1. silanol-terminated SiO₂ (α-cristobalite, (101) face) with 4.9 single ≡Si–OH sites per nm², Ru atom (in C5H5O3Ru; bonded to 3 C, and to 2 O of the surface) of the adsorbed product of the step O-Ru(C5H5)* + O3 → O-Ru(C5H5O3)* (earlier: RuCp2 binds at O-H and loses Cp as CpH), coverage 0.61 × 10¹⁴ cm⁻²: HSE06 ΔSCF on r2SCAN+rVV10 geometries (remark: its lab check passed, but had no case like this; its calibration, in a metal, may not carry over; the product may have lower forms; about the mean of a spin-split line; less sure for a transition metal in a compound) core-level Ru 3d5/2 binding energy (from the vacuum level of the adsorbate-free surface, calibrated to one measured line) 287.25 eV
2. amorphous In-Ga-Zn-O (In:Ga:Zn = 2:3:1), O atom (bonded to 2 In and 2 Ga; to 1 In and 2 Ga without the defect; 2.95 Å from the defect) at interstitial H (charge -1; as a hydroxyl; nearest metals In at 2.6 Å, Ga at 2.8 Å, In at 2.9 Å, Ga at 3.0 Å and In at 3.1 Å): HSE06 on r2SCAN geometries (remark: such values missed their lab check; a learned potential made the glass; metals trap two of the electrons, and in HSE06 such forms are almost never as stable as charge +1; includes a lasting rearrangement of the glass) quadrupole coupling C_Q of ¹⁷O 3.25 MHz